## intermetallic In$_{11}$Sn$_{4}$ (P4$_{2}$/mnm)
r²SCAN results
calculated band gap: 0.00 eV

## intermetallic Ca$_{2}$Mg$_{2}$Al$_{15}$ (R$\bar{3}$m)
r²SCAN results
calculated band gap: 0.00 eV